Calculated properties

| Formula | System | Functional | Remark | Nb 3d5/2 binding energy (referenced to the vacuum level of the adsorbate-free surface, calibrated to one measured line) [eV] |
|---|---|---|---|---|
| amorphous HfO2 with 6.7 OH groups/nm² | Nb atom (bonded to 5 Cl, and to O of the surface) of intact adsorbed NbCl5, areal coverage of 0.84 per square nanometer | HSE06 ΔSCF on r2SCAN+rVV10 geometries | its lab check passed, but had no case like this; one small patch, and a learned potential made the glass; its calibration, in a metal, may not carry over; a bond of the surface opens; less sure, as electrons probably drifted into a level that the hole pulls down; less sure for a transition metal in a compound | 212.13 |